Calculated properties

Compound  Space group  Theory  Volume [Å³ per atom]
CdGeBi2  I-42d  PET-OMAD-S (machine-learned potential)  34.3